## Co5AgCu2 (space group Pm), +1.6% biaxial strain in the (100) plane, other dimensions held
PBE results
density of states within about 0.2 eV of the Fermi level: 1.051 states/eV per atom
spin polarisation near the Fermi level: -72.46 %
largest spin moment on one atom: 1.745 μB
mean in-plane stress, positive in tension: 5.364 GPa

## ReSSe (space group R3m)
PBE results
density of states within about 0.2 eV of the Fermi level: 0.683 states/eV per atom
mean Fermi velocity: 3.554 10⁵ m/s

## Ni₄AgAuSn₂ (space group R3m, no. 160)
PBEsol results
density of states within about 0.2 eV of the Fermi level: 0.581 states/eV per atom

## SnCSi₆ (space group R3m, no. 160), (0001)-plane biaxial strain: +1.5%, cell clamped out of plane
PBE results
remark: doubtful
density of states within about 0.2 eV of the Fermi level: 0.085 states/eV per atom

## fluorite-type NiSi₂
SCAN results
density of states within about 0.2 eV of the Fermi level: 0.282 states/eV per atom
mean Fermi velocity: 6.920 10⁵ m/s

## WTaN2 (space group P-3m1)
PBEsol results
density of states within about 0.2 eV of the Fermi level: 0.405 states/eV per atom
mean Fermi velocity: 6.040 10⁵ m/s

## ZnSnN₂ (space group P6̄m2, no. 187)
r2SCAN+rVV10 results
density of states within about 0.2 eV of the Fermi level: 0.232 states/eV per atom

## Ir2PtNi (space group Pmmm)
r²SCAN results
density of states within about 0.2 eV of the Fermi level: 1.185 states/eV per atom
mean Fermi velocity: 3.215 10⁵ m/s

## Na₂Cd₂CTe (space group Pmm2, no. 25)
PBEsol results
density of states within about 0.2 eV of the Fermi level: 0.049 states/eV per atom

## CoPt₂Ni (space group Pmmm, no. 47), biaxially strained by -4.5% in the (001) plane
PBE results
density of states within about 0.2 eV of the Fermi level: 1.238 states/eV per atom
mean Fermi velocity: 3.077 10⁵ m/s
spin polarisation near the Fermi level: -37.52 %
largest spin moment on one atom: 1.812 μB

## CsCl-type LiAu (space group Pm3̄m, no. 221), biaxially strained by +2% in the (111) plane
PBEsol results
density of states within about 0.2 eV of the Fermi level: 0.238 states/eV per atom
mean Fermi velocity: 11.14 10⁵ m/s
energy relative to the unstrained cell: 5.351 meV/atom
mean in-plane stress, positive in tension: 2.837 GPa

## ZrWC₂ (space group P6̄m2, no. 187), biaxially strained by -1.2% in the (0001) plane
PBE results
density of states within about 0.2 eV of the Fermi level: 0.630 states/eV per atom
mean Fermi velocity: 3.191 10⁵ m/s

## AgBiPI (space group Pm, no. 6), under 1.5 GPa pressure
PBEsol results
density of states within about 0.2 eV of the Fermi level: 0.257 states/eV per atom

## B2 CoFe (space group Pm3̄m, no. 221)
r²SCAN results
density of states within about 0.2 eV of the Fermi level: 0.347 states/eV per atom
mean Fermi velocity: 6.685 10⁵ m/s
spin polarisation near the Fermi level: -25.59 %
largest spin moment on one atom: 3.036 μB
observed: ordered moment = 2.9 μB (for Fe, ordered alloy, neutron diffraction and magnetometer)

## ZrTi₂CrC₄ (space group C2/m, no. 12), biaxially strained by -0.5% in the (001) plane
PBEsol results
density of states within about 0.2 eV of the Fermi level: 0.449 states/eV per atom
spin polarisation near the Fermi level: 40.29 %
largest spin moment on one atom: 1.179 μB
energy relative to the unstrained cell: 0.945 meV/atom
mean in-plane stress, positive in tension: -2.654 GPa

## YCu2Ge2 (space group I4/mmm)
SCAN results
density of states within about 0.2 eV of the Fermi level: 0.208 states/eV per atom

## Fe₂PtPd (space group P4/mmm, no. 123), biaxially strained by -1% in the (100) plane
r²SCAN results
density of states within about 0.2 eV of the Fermi level: 0.567 states/eV per atom
mean Fermi velocity: 4.690 10⁵ m/s
spin polarisation near the Fermi level: -55.92 %
largest spin moment on one atom: 3.179 μB

## TaVN (space group P4/nmm, no. 129)
LDA results
density of states within about 0.2 eV of the Fermi level: 0.414 states/eV per atom

## RuPt (space group P4/mmm, no. 123), (001)-plane biaxial strain: +1.6%, cell clamped out of plane
PBEsol results
density of states within about 0.2 eV of the Fermi level: 1.418 states/eV per atom
mean Fermi velocity: 4.583 10⁵ m/s
energy relative to the unstrained cell: 15.28 meV/atom
mean in-plane stress, positive in tension: 10.40 GPa

## hexagonal Ni₂In, under 4 GPa pressure
PBEsol results
remark: doubtful
density of states within about 0.2 eV of the Fermi level: 0.637 states/eV per atom

## YBi₂Pb (space group P4/mmm, no. 123)
WC results
density of states within about 0.2 eV of the Fermi level: 0.569 states/eV per atom
mean Fermi velocity: 7.144 10⁵ m/s

## Ba₃C (space group P6₃/mcm, no. 193)
LDA results
density of states within about 0.2 eV of the Fermi level: 0.910 states/eV per atom

## Ge₂SiC (space group P3m1, no. 156), under 12 GPa pressure
r²SCAN results
remark: doubtful
density of states within about 0.2 eV of the Fermi level: 0.248 states/eV per atom

## cubic ReO₃ (space group Pm3̄m, no. 221)
r2SCAN+SOC results
remark: doubtful
density of states within about 0.2 eV of the Fermi level: 0.211 states/eV per atom